First-principles data

Task: estimate the optB88-vdW result for hexagonal HgP$_{2}$ in No. 194.
Answer: theoretical minimum direct band gap 0.761 eV